TaFeAs (space group Pnma), (001) surface, ending in Fe over As
functional: r²SCAN
surface energy: 1.54 J/m²

orthorhombic AgPSe (space group Pnma, No. 62), (011) surface, terminated by AgP over Se
functional: r²SCAN
surface energy: 0.26 J/m²

hexagonal HHoSe (space group P6̄m2, No. 187), (0001) surface, terminated by a half-occupied layer of Se over HoH
functional: r²SCAN
surface energy: 1.28 J/m²

monoclinic Na₂CrO₄·4H₂O (space group P2₁/c, No. 14), (001) surface, terminated by H over a half-occupied layer of Na and O
functional: r²SCAN
surface energy: 0.29 J/m²

tetragonal RhSn₂ (space group I4/mcm, No. 140), (101) surface, terminated by Sn over Rh
functional: r²SCAN
surface energy: 0.83 J/m²

orthorhombic Al₂Ca₃Zn₉ (space group Immm, No. 71), (011) surface, terminated by a half-occupied layer of Zn over Zn and CaZnAl
functional: r²SCAN
surface energy: 0.98 J/m²

tetragonal NbO₅V (space group P4/nmm, No. 129), (101) surface, terminated by O over O and O
functional: r²SCAN
surface energy: 0.62 J/m²

orthorhombic La₃Os (space group Pnma, No. 62), (010) surface, terminated by La over LaOs
functional: r²SCAN
surface energy: 0.67 J/m²

rhombohedral Al₇S₁₀ (space group R32, No. 155), (101̄0) surface, terminated by S (out of Al₃S) over a half-occupied layer of S, Al (out of AlS), AlS₂, S, S (out of AlS), a half-occupied layer of S, 3 Al (out of Al₃S) and S
functional: r²SCAN
surface energy: 0.31 J/m²

Ba2YInS5 (space group Cmc21), (010) surface, ending in S over InS
functional: r2SCAN+rVV10
surface energy: 0.58 J/m²

rhombohedral Li₈O₆Pb (space group R3̄, No. 148), (0001) surface, terminated by 3 Li over 3 O
functional: r²SCAN
surface energy: 0.61 J/m²

monoclinic Ba₂PSbZn (space group P2₁/m, No. 11), (101̄) surface, terminated by Sb over Ba
functional: r2SCAN+rVV10
surface energy: 0.53 J/m²

Zr5GaSn3 (space group P63/mcm), (10-10) surface, ending in Sn over Zr
functional: r²SCAN
surface energy: 1.45 J/m²

hexagonal Ga₃Ti₅ (space group P6₃/mcm, No. 193), (101̄1) surface, terminated by Ti over Ga
functional: r²SCAN
surface energy: 2.00 J/m²

orthorhombic NbSi₆Ti₂ (space group C222, No. 21), (001) surface, terminated by TiSi₂ over NbSi₂
functional: r²SCAN
surface energy: 2.07 J/m²

tetragonal Al₄Co₅Ge (space group P4/mmm, No. 123), (101) surface, terminated by CoAl over CoAl and CoGe
functional: r²SCAN
surface energy: 2.46 J/m²